Task: estimate the r²SCAN+rVV10 result for the reaction Hf(MeCp)2Me(OMe) → Hf(MeCp)2(OMe)* + Me* (Hf(MeCp)2Me(OMe) = methoxo(methyl)bis(methylcyclopentadienyl)hafnium) at a full inhibitor layer of trimethoxy(propyl)silane (bound by Si(nPr)(OMe)3 → SiC6H15O3* + ½ H2; 1.9 per nm²) on bare Ru(0001) slab (A = 1.57 nm² per cell) (remark: not checked against measurements; an unconfirmed saddle).
Answer: ΔETS (vs. separated reactants) 1.44 eV, reaction barrier from the adsorbed state 2.25 eV and shift of the transition-state energy by the inhibitor, inhibited less uninhibited surface, each at its best site 3.15 eV

Q: What does r²SCAN on r²SCAN+rVV10 geometries give for intact adsorbed SiH2 on p(2×2)-O/Ir(111) (0.25 ML, fcc hollow) (surface coverage 0.98 nm⁻²) (remark: at best metastable, as a reacted form is lower; a bond of the surface opens)?
A: The surface work function in the presence of the adsorbate is 5.66 eV.

Task: estimate the r²SCAN result for an O atom (bonded to 1 Ga and 2 Zn; 2.82 Å from the defect) at an O vacancy (charge +2; the missing O was bonded to 1 Ga and 3 Zn; nearest metals Zn at 2.1 Å, Zn at 2.4 Å, Ga at 2.5 Å, Ga at 2.9 Å and Zn at 3.2 Å) in amorphous oxide with a metal composition of In:Ga:Zn = 1:3:6 (remark: not checked against measurements; a learned potential made the glass; the structure isn't a minimum in HSE06; includes a lasting rearrangement of the glass; without the cell's charged background, about 0.2 eV higher per unit of positive charge; with the core hole its sign may differ).
Answer: O 1s XPS binding energy shift (initial-state approximation) referenced to the mean of all O sites in the defect-free film 0.08 eV and O 1s binding energy shift in the initial-state approximation, relative to the same atom without the defect 0.39 eV

Q: What does RPBE//r²SCAN+rVV10 give for initially bare NiSi(010), in the setting Pnma, whose b is the shortest axis, after adsorbing 10.6 F per nm² (1.13 nm² cell) (remark: a rebuilt layer, which a real surface needn't reach; the starting surface has a lower form)?
A: The Φ is 6.12 eV and the modification-induced work function change, ΔΦ is 1.58 eV.